DFT results

Crystal  Symmetry  System  Theory  Remark  Result  measured
Al6Zr  Fm-3m  -  hybrid DFT (HSE06)  -  formation enthalpy -0.25 eV/atom  -
AgPd  P2_1/m  at the lattice parameters of AuAg  HISS  -  density of states within about 0.2 eV of the Fermi energy 0.205 states/eV per atom; mean Fermi velocity ⟨vF⟩ 9.403 10⁵ m/s  -
β-BMo  Cmcm  -0.8% uniaxial strain parallel to [010]  PET-MAD-S 1.6 (machine-learned potential)  -  E_strained − E_unstrained 0.637 meV atom⁻¹; uniaxial stress (tension positive) -2.578 GPa  -
InGa6P3As4  R3m  +3% biaxial strain in the (0001) plane  PET-OMAD-S+D3(BJ) (machine-learned potential)  -  V/N 22.6 Å^3/atom  -
BrClIY  P-1  +1% uniaxial strain parallel to [010]  HSE06+D3(BJ)  -  electron effective mass m* 1.09 m₀  -
SrCuH4  I4/mcm  -  SevenNet-0 (machine-learned potential)  -  minimum optical phonon frequency ω_min at the Γ point (imaginary modes negative) -304.5 cm^-1  -
Al7CoMoRu2  Cm  -  AM05  -  density of states within about 0.4 eV of the Fermi energy 0.547 states/eV per atom; spin polarization near EF -33.46 %; largest single-site spin moment (m_max) 1.128 Bohr magnetons  -
Co4GaNi3  P4/mmm  -  MACE-MPA-0 (machine-learned potential)  -  V/N 11.3 Å^3/atom  -
HgPbTe2  Amm2  at 4 GPa  r2SCAN+rVV10  -  V/N 28.7 Å^3/atom  -
HfPbSc  P4/nmm  -  DFT (r2SCAN)  -  density ρ 9.964 g/cm^3; avg. NN distance rNN 3.022 Å; a-axis lattice constant 4.258 Å; lattice parameter c 7.915 Å; average distance from the Pb site to its 9 nearest neighbors 3.070 Å  -
Ag2CuO4P  P1  -  hybrid DFT (HSE06)  -  longest Ag bond length in the first coordination shell 2.767 Å  -
KO3Ta  Pm-3m  biaxially strained by +1% in the (110) plane, cell otherwise fixed  DFT (PBEsol)  -  E_strained − E_unstrained 3.446 meV atom⁻¹; direction-averaged in-plane stress σip (positive for tension) 4.638 GPa  -
Cu3PS4  P-43m  -  DFT (PBEsol)  without LO-TO splitting  highest Γ-point phonon frequency 431 cm^-1  Cu3PS4 (Pmn21): highest zone-centre phonon = 539 cm⁻¹ (298 K, A' mode, IR and Raman)
Co3Fe4Pt  I4/mmm  -  N12  -  magnetic moment 1.99 μB per atom  -
Cd3Mg3S2Te4  P3m1  -  hybrid DFT (HSE06)  -  V/N 30.8 Å^3/atom  -
Co4Cu3Si  I4/mmm  -  PET-OMat-S (machine-learned potential)  -  V/N 11.1 Å^3/atom  -